Computed values

Sc3IrO6 (R-3), interstitial H; r²SCAN, against HSE06's band edges; EC − ED 2.20 eV; deepest defect level measured from the nearest band edge 1.67 eV; acceptor transition level relative to the valence band maximum 1.67 eV; formation energy of interstitial H⁺ with the Fermi level at the valence band maximum 0.38 eV
monoclinic In2Se5 (C2/m, No. 12), vanadium incorporated on the selenium sublattice; r²SCAN+rVV10, against HSE06's band edges; EC − ED 0.63 eV; acceptor transition level relative to the valence band maximum 1.49 eV; deepest defect level measured from the nearest band edge 0.63 eV
orthorhombic Ge2SeS (Pmc2_1, No. 26), point defect Si_S; r²SCAN+rVV10, against HSE06's band edges; EC − ED 1.22 eV; acceptor transition level relative to the valence band maximum 0.53 eV; deepest defect level measured from the nearest band edge 0.53 eV
orthorhombic Ca3Sn2O7 (Cmc2_1, No. 36), point defect Sb_Sn; r²SCAN, against HSE06's band edges; EC − ED 0.55 eV; deepest defect level measured from the nearest band edge 0.55 eV
tetragonal Ag2MgSiTe4 (I-42m, No. 121), vanadium incorporated on the silicon sublattice; r²SCAN+rVV10, against HSE06's band edges; EC − ED 1.42 eV; acceptor transition level relative to the valence band maximum 0.71 eV; deepest defect level measured from the nearest band edge 0.71 eV; defect emission peak energy 0.62 eV; classical barrier for nonradiative carrier capture 0.93 eV
tetragonal Zr3TiO8 (I-42m, No. 121), point defect Pb_Ti; r²SCAN, against HSE06's band edges; EC − ED 4.32 eV; acceptor transition level relative to the valence band maximum 3.40 eV; deepest defect level measured from the nearest band edge 1.73 eV; defect emission peak energy 2.19 eV; classical barrier for nonradiative carrier capture 1.23 eV
orthorhombic ZnGeN2 (Pna2_1, No. 33), point defect Se_i; r²SCAN, against HSE06's band edges; EC − ED 1.75 eV; deepest defect level measured from the nearest band edge 1.50 eV
monoclinic PdSe2 (C2/c, No. 15), point defect Ni_i; r²SCAN, against HSE06's band edges; EC − ED 0.18 eV; deepest defect level measured from the nearest band edge 0.18 eV